Formula & System & Theory & Remark & Result \\
\hline
isolated neutral Co–Hf atom pair & collision: head-on, energy: CM frame, electronic state: lowest found & scalar-relativistic Hartree-Fock & not checked against measurements; lacks spin-orbit coupling, which matters here & distance of closest approach (at 10 eV) 1.625 Å; distance of closest approach (at 30 eV) 1.304 Å; distance of closest approach (at 100 eV) 1.049 Å \\
interstitial nitrogen just below the rhodium (110) surface & energetically most favourable site up to 2.15 Å into the slab, at 1.6 N atoms per square nanometre & rev-vdW-DF2 & - & height of N above the clean surface's top atoms -0.64 Å; distance from N to the nearest Rh 1.83 Å; Bader charge of N -0.71 e \\